Calculated properties

At the PBEsol at r2SCAN's lattice level, a complex of the O vacancy and H at an interstitial site in hafnon (hafnium(IV) silicate) (charge -3, C1 symmetry) shows a d(H–Si) at the defect of 1.769 Å.

At the HSE06 at r2SCAN's lattice level, a complex of a substitutional Zn impurity and H at an interstitial site in diamond cubic elemental silicon (charge -1, Cs symmetry) shows a bond length r(H–Si) at the defect centre (64-site cell, one-point Brillouin-zone sampling) of 1.502 Å.

According to HSE06 at r2SCAN's lattice, a complex of Cl replacing C and H at an interstitial site in 4H-carborundum (4H polytype, charge -1, C1 but nearly Cs symmetry) has a d_min(H–Si) at the defect of 1.492 Å.

At the RPBE at r2SCAN's lattice level, a complex of F replacing O and H at an interstitial site in quartz (silicon(IV) oxide) [P3_221] (charge 0, C1 symmetry) shows a d(H–Si) at the defect of 1.444 Å and a d(F–Si) at the defect of 1.599 Å.